Formula & Space group & System & Method & Result \\
\hline
Rb3CuAg2P2 & C2/m & temperature: 300 & Boltzmann equation in PET-MAD, on a structure that the potential relaxed and DFT didn't & coherence fraction κC/κL at 300 K (MLIP, BTE) 20 %; 4ph share of the total scattering rate of heat-carrying phonons at 300 K (phonon BTE with an ML potential) 21 %; κ-weighted median phonon MFP (MLIP, BTE, 300 K) 9.8 nm \\
Rb3BiO4 & No. 161 & temperature: 300 & Boltzmann equation in PET-MAD, on a structure that the potential relaxed and DFT didn't & coherence fraction κC/κL at 300 K (MLIP, BTE) 32 %; 4ph share of the total scattering rate of heat-carrying phonons at 300 K (phonon BTE with an ML potential) 19 %; κ-weighted median phonon MFP (MLIP, BTE, 300 K) 4.9 nm \\
SrMg2TeO6 & No. 12 & temperature: 300 & Boltzmann equation in PET-MAD, on a structure that the potential relaxed and DFT didn't & coherence fraction κC/κL at 300 K (MLIP, BTE) 3 %; 4ph share of the total scattering rate of heat-carrying phonons at 300 K (phonon BTE with an ML potential) 4 %; κ-weighted median phonon MFP (MLIP, BTE, 300 K) 20.0 nm \\
ordered Rb0.5K0.5O & No. 20 & temperature: 300 & Boltzmann equation in PET-MAD, on a structure that the potential relaxed and DFT didn't & coherence fraction κC/κL at 300 K (MLIP, BTE) 15 %; 4ph share of the total scattering rate of heat-carrying phonons at 300 K (phonon BTE with an ML potential) 15 %; κ-weighted median phonon MFP (MLIP, BTE, 300 K) 13.3 nm \\
Na2TaNbS4 & No. 187 & temperature: 300 & Boltzmann equation in PET-MAD, on a structure that the potential relaxed and DFT didn't & coherence fraction κC/κL at 300 K (MLIP, BTE) 1 %; 4ph share of the total scattering rate of heat-carrying phonons at 300 K (phonon BTE with an ML potential) 11 %; κ-weighted median phonon MFP (MLIP, BTE, 300 K) 41.1 nm \\
InGaO3 & No. 161 & temperature: 300 & Boltzmann equation in PET-OMAD, on a structure that the potential relaxed and DFT didn't & coherence fraction κC/κL at 300 K (MLIP, BTE) 5 %; 4ph share of the total scattering rate of heat-carrying phonons at 300 K (phonon BTE with an ML potential) 5 %; κ-weighted median phonon MFP (MLIP, BTE, 300 K) 47.3 nm \\
CsCuTeO3 & No. 11 & temperature: 300 & Boltzmann equation in PET-MAD, on a structure that the potential relaxed and DFT didn't & coherence fraction κC/κL at 300 K (MLIP, BTE) 17 %; 4ph share of the total scattering rate of heat-carrying phonons at 300 K (phonon BTE with an ML potential) 20 %; κ-weighted median phonon MFP (MLIP, BTE, 300 K) 6.0 nm \\
K5Sb3 & No. 63 & temperature: 300 & Boltzmann equation in PET-MAD, on a structure that the potential relaxed and DFT didn't & coherence fraction κC/κL at 300 K (MLIP, BTE) 17 %; 4ph share of the total scattering rate of heat-carrying phonons at 300 K (phonon BTE with an ML potential) 10 %; κ-weighted median phonon MFP (MLIP, BTE, 300 K) 9.6 nm \\
Cu2CoAlO4 & No. 164 & temperature: 300, grain: 20 & Boltzmann equation in PET-MAD, on a structure that the potential relaxed and DFT didn't & coherence fraction κC/κL at 300 K (MLIP, BTE) 0.0 %; 4ph share of the total scattering rate of heat-carrying phonons at 300 K (phonon BTE with an ML potential) 6 %; κ-weighted median phonon MFP (MLIP, BTE, 300 K) 124.7 nm; orientationally averaged lattice thermal conductivity κ_lat with grain-boundary scattering (d = 20 nm, T = 300 K, ML potential, BTE) 15.51 W/m-K \\
ordered Hf0.5Ti0.5O2 & No. 13 & temperature: 300 & Boltzmann equation in PET-MAD, on a structure that the potential relaxed and DFT didn't & coherence fraction κC/κL at 300 K (MLIP, BTE) 12 %; 4ph share of the total scattering rate of heat-carrying phonons at 300 K (phonon BTE with an ML potential) 4 %; κ-weighted median phonon MFP (MLIP, BTE, 300 K) 7.3 nm \\
Cs2TeO4 & No. 91 & temperature: 300 & Boltzmann equation in PET-MAD, on a structure that the potential relaxed and DFT didn't & coherence fraction κC/κL at 300 K (MLIP, BTE) 25 %; 4ph share of the total scattering rate of heat-carrying phonons at 300 K (phonon BTE with an ML potential) 9 %; κ-weighted median phonon MFP (MLIP, BTE, 300 K) 3.7 nm \\
ZnSi3P4 & No. 10 & temperature: 300 & Boltzmann equation in PET-MAD, on a structure that the potential relaxed and DFT didn't & coherence fraction κC/κL at 300 K (MLIP, BTE) 1 %; 4ph share of the total scattering rate of heat-carrying phonons at 300 K (phonon BTE with an ML potential) 6 %; κ-weighted median phonon MFP (MLIP, BTE, 300 K) 151.3 nm \\
alpha-PbO2-type SnO2 & - & temperature: 300 & Boltzmann equation in PET-MAD, on a structure that the potential relaxed and DFT didn't & coherence fraction κC/κL at 300 K (MLIP, BTE) 1 %; 4ph share of the total scattering rate of heat-carrying phonons at 300 K (phonon BTE with an ML potential) 3 %; κ-weighted median phonon MFP (MLIP, BTE, 300 K) 97.8 nm \\
RuAsTe & No. 14 & temperature: 300 & Boltzmann equation in PET-OMat, on a structure that the potential relaxed and DFT didn't & coherence fraction κC/κL at 300 K (MLIP, BTE) 1 %; 4ph share of the total scattering rate of heat-carrying phonons at 300 K (phonon BTE with an ML potential) 4 %; κ-weighted median phonon MFP (MLIP, BTE, 300 K) 85.8 nm \\
YBO3 & No. 167 & temperature: 300, grain: 20 & Boltzmann equation in PET-MAD, on a structure that the potential relaxed and DFT didn't & coherence fraction κC/κL at 300 K (MLIP, BTE) 6 %; 4ph share of the total scattering rate of heat-carrying phonons at 300 K (phonon BTE with an ML potential) 8 %; κ-weighted median phonon MFP (MLIP, BTE, 300 K) 14.9 nm; orientationally averaged lattice thermal conductivity κ_lat with grain-boundary scattering (d = 20 nm, T = 300 K, ML potential, BTE) 3.74 W/m-K \\
CsZn2Sb2 & C2/m & temperature: 300 & Boltzmann equation in PET-MAD, on a structure that the potential relaxed and DFT didn't & coherence fraction κC/κL at 300 K (MLIP, BTE) 14 %; 4ph share of the total scattering rate of heat-carrying phonons at 300 K (phonon BTE with an ML potential) 17 %; κ-weighted median phonon MFP (MLIP, BTE, 300 K) 7.2 nm \\